Task: estimate the rev-vdW-DF2 result for conversion of the ring substituent C(CH$_{2}$)(CH$_{3}$) to C(CH)(CH$_{3}$) in adsorbed cyclo[C(C(CH$_{2}$)(CH$_{3}$))CHCHC(CH$_{3}$)(O)CHCH] by O*, with formation of OH*, on Ru(10$\bar{1}$1) (remark: this method missed its lab check).
Answer: reaction barrier referenced to the separately adsorbed reactants 1.56 eV